First-principles data

When a complex of a scandium-on-hafnium substitution and a tantalum-on-hafnium substitution (Sc_Hf–Ta_Hf) in monoclinic HfO₂ (charge +1, spin 1/2, about C1 symmetry, nucleus: Hf with 7 O at 2.04 to 2.21 Å, 2.14 Å from the atom with the most spin) is calculated with HSE06 (remark: the isotropic part lacks core polarization), the smallest-magnitude principal value of the ¹⁷⁷Hf hyperfine tensor is -17.6 MHz, the principal component of A(¹⁷⁷Hf) with the second-largest magnitude is -18.6 MHz and the ¹⁷⁷Hf A-tensor eigenvalue of largest magnitude is -20.5 MHz.